Computed values

When BeOsW in Pnma is calculated with DFT (r2SCAN), the net spin moment is 0.00 Bohr magnetons per atom.